First-principles data

Crystal, Theory, Remark, Energy barrier for the surface reaction from the adsorbed initial state [eV]
the reaction CH3CHC(O)CCHC* → CH2CHC(O)CCHC* + H* on Mo(110), optB88-vdW//rev-vdW-DF2, the same calculation in rev-vdW-DF2 missed its lab check, 0.47